When initially bare bixbyite In2O3(111), after replacing 0.6 O per nm² by S (1.78 nm^2 surface supercell) is calculated with r2SCAN+rVV10, the mean Bader charge (added S bonded to 3 In) is -0.91 e and the mean S-In bond length (added S bonded to 3 In) is 2.525 Å.

When bare Al(111) following sulfur adsorption, 10.9 × 10¹⁴ cm⁻² S added (0.83 nm^2 surface supercell) is calculated with r2SCAN+rVV10 (remark: a rebuilt layer, which a real surface needn't reach), the mean Bader charge (added S bonded to 3 Al) is -1.59 e and the mean S-Al bond length (added S bonded to 3 Al) is 2.348 Å.

We ran r2SCAN+rVV10 on bare Cu(100) following chlorine adsorption, 1.0 × 10¹⁴ cm⁻² Cl added (1.01 nm^2 surface supercell) and found that its mean Bader charge (added Cl bonded to 4 Cu) is -0.58 e and its mean Cl-Cu bond length (added Cl bonded to 4 Cu) is 2.454 Å.

When hydroxylated α-cristobalite SiO2(101) with 4.9 single silanols per nm², after adsorption of 1.2 HCl per nm² (1.63 nm^2 surface supercell) is calculated with r2SCAN+rVV10, the mean Bader charge (added Cl bonded to 1 Si) is -0.79 e and the mean Cl-Si bond length (added Cl bonded to 1 Si) is 2.039 Å.

We ran r2SCAN+rVV10 on monoclinic HfO2(-111) bearing 2.3 terminal and 2.3 bridging OH groups per nm², after uptake of 3.1 HF per nm² (1.31 nm^2 surface supercell) and found that its mean Bader charge (added H bonded to 1 O) is 0.65 e and its mean H-O bond length (added H bonded to 1 O) is 0.986 Å.

When the surface of amorphous InGaZnO4, initially clean, with HF adsorbed at an areal density of 0.9 nm⁻² (1.16 nm^2 surface supercell) is calculated with r2SCAN+rVV10 (remark: one patch of a glass that a learned potential made), the mean Bader charge (added H bonded to 1 O) is 0.61 e and the mean H-O bond length (added H bonded to 1 O) is 0.975 Å.

We ran r2SCAN+rVV10 on hydroxylated anatase TiO2(001), with 4.7 terminal OH per nm², after replacing 3.1 OH per nm² by Br (1.28 nm² cell) and found that its mean Bader charge (added Br bonded to 2 Ti) is -0.61 e and its mean Br-Ti bond length (added Br bonded to 2 Ti) is 2.637 Å.

When initially bare Si0.5Ge0.5(100), with buckled dimers (p(2×2)), after adsorbing 1.6 HF per nm² (1.23 nm^2 surface supercell) is calculated with r2SCAN+rVV10 (remark: one random arrangement of the alloy), the mean Bader charge (added H bonded to 1 Si) is -0.66 e and the mean H-Si bond length (added H bonded to 1 Si) is 1.493 Å.

When Si(111), with one H on each top Si atom, after replacing 0.9 H per nm² by F (1.15 nm² cell) is calculated with r2SCAN+rVV10, the mean Bader charge (added F bonded to 1 Si) is -0.88 e and the mean F-Si bond length (added F bonded to 1 Si) is 1.617 Å.

We ran r2SCAN+rVV10 on the rearranged fluorinated β-Ga2O3(010) surface (terminal and bridging F) at an adsorbed HF coverage of 5.8 nm⁻² (1.37 nm^2 surface supercell) (remark: a rebuilt layer, which a real surface needn't reach) and found that its mean Bader charge (added H bonded to 1 O) is 0.67 e and its mean H-O bond length (added H bonded to 1 O) is 0.993 Å.

We ran r2SCAN+rVV10 on the otherwise clean (10-10) surface of β-Si3N4 at an adsorbed HF coverage of 4.5 nm⁻² (1.32 nm^2 surface supercell) (remark: a rebuilt layer, which a real surface needn't reach) and found that its mean Bader charge (added F bonded to 1 Si) is -0.87 e and its mean F-Si bond length (added F bonded to 1 Si) is 1.587 Å.

When fluorinated wurtzite ZnO(0001), with 5.6 bridging F per nm², after replacing 3.7 O per nm² by 2 F each (1.08 nm² cell) is calculated with r2SCAN+rVV10 (remark: the polar slab has an unscreened field), the mean Bader charge (added F bonded to 4 Zn, with at least one of those over 0.6 Å above it) is -0.79 e and the mean F-Zn bond length (added F bonded to 4 Zn, with at least one of those over 0.6 Å above it) is 2.189 Å.